model SiOCH: methylated a-SiO2, 2.8 Si-CH3 nm⁻², 1.4 OH nm⁻², reaction MoOF4 → MoOF3* + F* (opening one of the surface's Si-O bonds), 1.45 nm² cell; r2SCAN+rVV10 (remark: one patch of a glass that a learned potential made; the slab may have a lower form); Bader charge of the reacting Si atom at the transition state 3.37 e; Bader charge of the reacting O atom at the transition state -1.42 e; Bader charge of the reacting Mo atom at the transition state 2.96 e; Bader charge of the reacting F atom at the transition state -0.84 e
amorphous Si3N4 with 4.3 NH2 and 4.3 NH per nm², reaction Mo(CO)6 → MoC6O6(NH2)* (in which the surface's Si-N bond parts, with what it took from the surface in brackets) at a full inhibitor layer of pivalic acid (bound by tBuCOOH + NH2* → C5H9O2* + NH3; 3.4 per nm²), less one molecule per cell,, 1.16 nm² cell; r2SCAN+rVV10 (remark: one patch of a glass that a learned potential made; the slab has a lower form); Bader charge of the reacting Si atom at the transition state 3.06 e; Bader charge of the reacting N atom at the transition state -1.21 e; Bader charge of the reacting C atom at the transition state 0.92 e; Bader charge of the reacting O atom at the transition state -1.35 e